DFT results

| crystal | case | functional | remark | result |
|---|---|---|---|---|
| otherwise clean GaAs(001)-c(4×4)α | reaction PH3(g) + Cl* → PH2* + HCl(g) (exchange with a surface group; the molecule's H atom bonds to the surface group's Cl atom, and the rest of the molecule stays on the surface) at a surface Ga atom, an adjacent As H-terminated, middle dimer in its block, cell 1.28 nm² | HSE06-D3(BJ)//r2SCAN+rVV10 | not checked against measurements; includes a rearrangement after desorption | product desorption energy -0.11 eV |
| clean rutile TiO<sub>2</sub>(110) surface | etch step *OH + *OH → *O + H2O(g) (H2O forming from OH and a neighbouring OH; once the site has reacted with 2 HCl), 1.15 nm² surface cell | r2SCAN+rVV10 | not checked against measurements; a better way to the gas may need less; sensitive to the slab's thickness | E<sub>des</sub> of the gaseous product 1.76 eV |
| hydroxylated monoclinic ZrO2(-111), with 2.3 terminal OH, 2.3 bridging OH and 2.3 H2O per nm² | reaction O-H* + Zr(NMe2)4 → O-Zr(NMe2)3* + HNMe2 (first ligand exchange), 1.33 nm² cell | rev-vdW-DF2//r2SCAN+rVV10 | not checked against measurements; includes a rearrangement after desorption; other bonds change too | product desorption energy -0.17 eV |
| hydroxylated α-cristobalite SiO<sub>2</sub>(101) with 4.9 single silanols per nm² | reaction O-Ni(dmamp)* + H2O → O-Ni(OH)* + Hdmamp (co-reactant's ligand exchange; following O-H* + Ni(dmamp)2 → O-Ni(dmamp)* + Hdmamp; the grafted Ni is bonded to one O and one OH of the surface; dmamp = 1-dimethylamino-2-methyl-2-propoxo), 1.63 nm² surface cell | HSE06-D3(BJ)//r2SCAN+rVV10 | not checked against measurements; the reference surface isn't in its lowest form; the reference surface relaxed to a lower form | product desorption energy 1.31 eV |
| amorphous Si3N4 with 4.3 F and 4.3 NH per nm² | etch step (*N)SiF3 + Cl(g) → *N• + SiClF3(g) (Cl• breaking the last Si-N back bond, from the Si side; once the site has reacted with 2 HF), at a site where one Si atom starts bonded to F at 1.57, F at 1.58, F at 1.58, N at 1.67 Å, 1.16 nm² cell | RPBE//r2SCAN+rVV10 | not checked against measurements; its edge-sharing tetrahedra may be unusually reactive; one patch of a glass that a learned potential made; one site of one small amorphous model; the product is barely a minimum; the surface is metastable, as it has a lower form | E<sub>des</sub> of the gaseous product -0.11 eV |
| Si(100)-(2×1), with one Cl on each dimer atom | etch step (*Si)SiCl3 + *Si-Cl → *Si-*Si + SiCl4(g), where the two that stay were already bonded before the step (SiCl4 leaving, with a neighbour's Cl; once the site has reacted with 2 Cl2; Ge in place of one of the site's Si neighbours), 1.18 nm² cell | rev-vdW-DF2//r2SCAN+rVV10 | r2SCAN+rVV10 missed its lab check on desorption; a better way to the gas may need less; a ligand bridges two atoms, which the equation doesn't show; includes the strain of a crowded layer; other bonds change too | E<sub>des</sub> of the gaseous product 0.32 eV |
| (0001) face of 4H-SiC with one hydrogen atom bonded to every surface silicon atom | etch step (*C)3Si• + Br2(g) → (*C)3SiBr + Br(g) (the dangling bond taking Br from Br2), 0.98 nm² surface cell | HSE06-D3(BJ)//r2SCAN+rVV10 with a ωB97M-V cluster correction | not checked against measurements; on the hexagonally stacked one of this polytype's two terraces | desorption energy of the gas-phase product 0.21 eV |
| Ge(111) capped by a monolayer of H, one on each topmost Ge | etch step (*Ge)SiI3 + I(g) → *Ge• + SiI4(g) (I• breaking the last Si-Ge back bond, from the Si side), 1.25 nm² surface cell | HSE06-D3(BJ)//r2SCAN+rVV10 | not checked against measurements; its electronic state is in doubt | E<sub>des</sub> of the gaseous product 0.74 eV |
| (0001) surface of ruthenium carrying 4.0 I per nm² on the terrace | etch step *RuI + *I → RuI2(g) (the Ru is an adatom, and takes I from the terrace), 1.01 nm² surface cell | rev-vdW-DF2//r2SCAN+rVV10 | not checked against measurements; the open-shell product is less sure | E<sub>des</sub> of the product from its lowest-energy adsorbed state found 6.03 eV |
| bare zinc-blende ZnS(110) | etch step *SH + *SH → *S + H2S(g) (H2S forming from SH and a neighbouring SH; once the site has reacted with 2 HBr), 1.22 nm² cell | r2SCAN+rVV10 | not checked against measurements; a better way to the gas may need less | E<sub>des</sub> of the gaseous product 1.03 eV |
| α-AlF<sub>3</sub>(01-12) with one extra AlF<sub>3</sub> formula unit | ligand transfer F* + CCl4 → Cl* + CFCl3, which hands Cl to the added Al atom (originally bonded to 5 F), 1.92 nm² surface cell | HSE06-D3(BJ)//r2SCAN+rVV10 | not checked against measurements; includes a rearrangement after desorption | E<sub>des</sub> of the gaseous product -0.72 eV |
| Ta(110) with 7.3 F per nm² on its terrace | etch step *TaF3 + *F → TaF4(g) (the Ta is an adatom, and takes F from the terrace), 1.23 nm² cell | RPBE//r2SCAN+rVV10 | not checked against measurements; the open-shell product is less sure | E<sub>des</sub> of the gaseous product 1.40 eV; E<sub>des</sub> of the product from its lowest-energy adsorbed state found 2.01 eV |